Cu_Ni defect 4.0 Å beneath the Ni/Si-terminated (111) surface of NiSi, b < a < c setting
functional: rev-vdW-DF2
z(Cu) − z(top atoms of clean surface): -3.95 angstrom
distance of Cu from the ideal lattice position: 0.04 angstrom
nearest-neighbor Cu–Si distance: 2.33 angstrom
nearest-neighbor Cu–Ni distance: 2.63 angstrom
net Bader charge of Cu: -0.26 e
maximum host-atom displacement: 0.07 angstrom

single copper atom substituted into the iridium lattice 4.4 Å beneath the (111) face
functional: rev-vdW-DF2
z(Cu) − z(top atoms of clean surface): -4.41 angstrom
distance of Cu from the ideal lattice position: 0.02 angstrom
nearest-neighbor Cu–Ir distance: 2.72 angstrom
net Bader charge of Cu: 0.33 e
maximum host-atom displacement: 0.02 angstrom

single copper atom substituted into the rhodium lattice 5.2 Å beneath the (110) face
functional: rev-vdW-DF2
z(Cu) − z(top atoms of clean surface): -5.26 angstrom
distance of Cu from the ideal lattice position: 0.03 angstrom
nearest-neighbor Cu–Rh distance: 2.65 angstrom
net Bader charge of Cu: 0.22 e
maximum host-atom displacement: 0.03 angstrom

Cu substituting for one Co atom at a depth of 0.2 Å in Al/Co-terminated CoAl(110)
functional: rev-vdW-DF2
z(Cu) − z(top atoms of clean surface): -0.05 angstrom
distance of Cu from the ideal lattice position: 0.16 angstrom
nearest-neighbor Cu–Al distance: 2.51 angstrom
nearest-neighbor Cu–Co distance: 2.82 angstrom
net Bader charge of Cu: -1.05 e
maximum host-atom displacement: 0.08 angstrom

Cu_Si in CoSi₂(111) (Si termination, depth 4.5 Å)
functional: rev-vdW-DF2
z(Cu) − z(top atoms of clean surface): -4.52 angstrom
distance of Cu from the ideal lattice position: 0.02 angstrom
nearest-neighbor Cu–Co distance: 2.35 angstrom
nearest-neighbor Cu–Si distance: 2.66 angstrom
net Bader charge of Cu: 0.05 e
maximum host-atom displacement: 0.04 angstrom

single copper atom substituted into the tantalum lattice 2.2 Å beneath the (110) face
functional: rev-vdW-DF2
z(Cu) − z(top atoms of clean surface): -2.40 angstrom
distance of Cu from the ideal lattice position: 0.15 angstrom
nearest-neighbor Cu–Ta distance: 2.75 angstrom
net Bader charge of Cu: -0.64 e
maximum host-atom displacement: 0.14 angstrom

Cu in place of one Si atom in the top plane of the Mo/Si-terminated tetragonal MoSi2(110) surface
functional: rev-vdW-DF2
z(Cu) − z(top atoms of clean surface): 0.20 angstrom
distance of Cu from the ideal lattice position: 0.20 angstrom
nearest-neighbor Cu–Si distance: 2.54 angstrom
nearest-neighbor Cu–Mo distance: 2.70 angstrom
net Bader charge of Cu: -0.07 e
maximum host-atom displacement: 0.08 angstrom

single copper atom substituted into the molybdenum lattice 2.5 Å beneath the (111) face
functional: rev-vdW-DF2
z(Cu) − z(top atoms of clean surface): -2.53 angstrom
distance of Cu from the ideal lattice position: 0.08 angstrom
nearest-neighbor Cu–Mo distance: 2.59 angstrom
net Bader charge of Cu: -0.30 e
maximum host-atom displacement: 0.06 angstrom

Cu in place of one Pd atom 3.9 Å below the Pd(100) surface
functional: rev-vdW-DF2
z(Cu) − z(top atoms of clean surface): -3.90 angstrom
distance of Cu from the ideal lattice position: 0.02 angstrom
nearest-neighbor Cu–Pd distance: 2.73 angstrom
net Bader charge of Cu: 0.28 e
maximum host-atom displacement: 0.05 angstrom

Cu in place of one Zr atom 4.6 Å below the Si-terminated ZrSi2(021) surface, axes c < a < b, Cu relaxes off the site
functional: rev-vdW-DF2
z(Cu) − z(top atoms of clean surface): -3.71 angstrom
distance of Cu from the ideal lattice position: 0.98 angstrom
nearest-neighbor Cu–Si distance: 2.36 angstrom
net Bader charge of Cu: -0.16 e
maximum host-atom displacement: 0.46 angstrom

single copper atom substituted into the aluminum lattice 4.7 Å beneath the (111) face
functional: rev-vdW-DF2
z(Cu) − z(top atoms of clean surface): -4.66 angstrom
distance of Cu from the ideal lattice position: 0.04 angstrom
nearest-neighbor Cu–Al distance: 2.73 angstrom
net Bader charge of Cu: -0.73 e
maximum host-atom displacement: 0.09 angstrom

Cu in place of one Ru atom 4.2 Å below the Ru/Si-terminated CsCl-type RuSi(110) surface
functional: rev-vdW-DF2
z(Cu) − z(top atoms of clean surface): -4.24 angstrom
distance of Cu from the ideal lattice position: 0.00 angstrom
nearest-neighbor Cu–Si distance: 2.57 angstrom
nearest-neighbor Cu–Ru distance: 2.81 angstrom
net Bader charge of Cu: -0.01 e
maximum host-atom displacement: 0.09 angstrom

Cu substituting for one Ir atom at a depth of 0.3 Å in Al/Ir-terminated IrAl(110)
functional: rev-vdW-DF2
z(Cu) − z(top atoms of clean surface): -0.19 angstrom
distance of Cu from the ideal lattice position: 0.07 angstrom
nearest-neighbor Cu–Al distance: 2.55 angstrom
nearest-neighbor Cu–Ir distance: 2.91 angstrom
net Bader charge of Cu: -0.48 e
maximum host-atom displacement: 0.10 angstrom

substitutional copper impurity on a host site 0.8 Å below the stepped (101̄5) face of ruthenium
functional: rev-vdW-DF2
z(Cu) − z(top atoms of clean surface): -0.64 angstrom
distance of Cu from the ideal lattice position: 0.16 angstrom
nearest-neighbor Cu–Ru distance: 2.65 angstrom
net Bader charge of Cu: 0.04 e
maximum host-atom displacement: 0.04 angstrom

Cu_Si in PtSi(011) (Si termination, depth 3.1 Å), b < a < c setting
functional: rev-vdW-DF2
z(Cu) − z(top atoms of clean surface): -3.13 angstrom
distance of Cu from the ideal lattice position: 0.09 angstrom
nearest-neighbor Cu–Pt distance: 2.53 angstrom
nearest-neighbor Cu–Si distance: 2.66 angstrom
net Bader charge of Cu: 0.23 e
maximum host-atom displacement: 0.16 angstrom